DFT results

## TiCo4Au [F-43m], Pt_Au defect, 1 in 4
DFT (r2SCAN) results
remark: doubtful: two programs disagree under PBEsol
cell spin magnetic moment: 23.34 μ_B

## MnFe3Co [Cmmm]
DFT (PBEsol) results
electronic density of states near the Fermi level (within about 0.2 eV): 0.933 states/eV per atom
degree of spin polarisation around E_F: 25.49 %
G_H: 107.6 GPa
polycrystalline Young's modulus (Hill): 279.4 GPa
highest spin moment of any atom: 2.655 μ_B
Poisson's ratio (Voigt–Reuss–Hill average): 0.298

## CsCdAs [P4/nmm], (100) slab, 11.5 Å film
PET-OMAD-S (machine-learned potential) results
surface energy per unit area: 0.38 J/m^2

## Y6AuSe5 [C2/m]
HISS+SOC results
electronic density of states near the Fermi level (within about 0.4 eV): 0.253 states/eV per atom